First-principles data

CaPt₂GaGe (space group I4mm, tetragonal) / r2SCAN+D3(BJ) / calculated bandgap energy 0.0 eV
TiSi5Mo2Ru4 (space group I4/mmm) / r2SCAN / calculated bandgap energy 0.0 eV
Li₂GeSSe₂ (space group Cmc2₁, orthorhombic) / PBE0-1/3 / calculated bandgap energy 4.1 eV
Cs₂Au₂Se₃S (space group Amm2, orthorhombic) / optB88-vdW / calculated bandgap energy 0.8 eV